| crystal | system | theory | remark | result |
|---|---|---|---|---|
| interstitial H near the interface of SiO₂ on Si₀.₇₅Ge₀.₂₅(001) strained to Si | 5.4 Å into the amorphous SiO2 from interface 1, bonded to 1 O at charge +1, bonded to 1 Si at charge -1 | hybrid DFT (HSE06) | one site in one model; a metastable level; this method missed its lab check | transition level above valence band of Si0.75Ge0.25 (+1/0) 0.83 eV; transition level below conduction band of Si0.75Ge0.25 (+1/0) 0.08 eV; transition level above valence band of amorphous SiO2 (+1/0) 4.89 eV; transition level below conduction band of amorphous SiO2 (+1/0) 2.58 eV |
| Si vacancy near the interface of HfO2/SiO2 on Si0.75Ge0.25(001) strained to Si | 1.7 Å into the Si0.75Ge0.25 from interface 1, the upper (001) face of Si0.75Ge0.25 against SiO2, at a site bonded to 1 Ge + 3 Si | TASK | one site in one model; a metastable level in HSE06; a nearby site is lower; a lower state of another sort isn't counted; includes a wider rearrangement of the stack; the same calculation in HSE06 missed its lab check | transition level above valence band of Si0.75Ge0.25 (0/-1) 0.21 eV |